Computed values

Crystal & Symmetry & System & Functional & Remark & Valence band maximum below the vacuum level [eV] \\
\hline
orthorhombic germanium diarsenide & Pbam, orthorhombic & sheet, 2-layer-thick film & rVV10 & - & 5.00 \\
monoclinic ordered Sn0.4Ge0.2Si0.4 & C2/m, monoclinic & (100) facet, 10.4 Å slab, dangling bonds saturated with H & HSEsol & doubtful: this k-mesh is coarse for a metal & 4.35 \\